Calculated properties

## reaction Co(iPr-dad)* → Co* + iPr-dad* on Co/Si-terminated CoSi2(110), iPr-dad: 1,4-diisopropyl-1,4-diazabutadiene
r2SCAN+rVV10//rev-vdW-DF2 results
remark: the same calculation in rev-vdW-DF2 missed its lab check; no saddle was found on the path
E_max(proposed path) − E(adsorbed reactant): 0.62 eV